At the r²SCAN+rVV10 level, the reaction Zr* + F* + SiH4(g) → ZrH* + SiH3F(g) at a top Zr atom (originally bonded to 6 F) on β-ZrF4 (100) facet (1.54 nm^2 surface supercell) (remark: not checked against measurements) shows a reaction energy ΔE for taking up the ligand of 1.21 eV.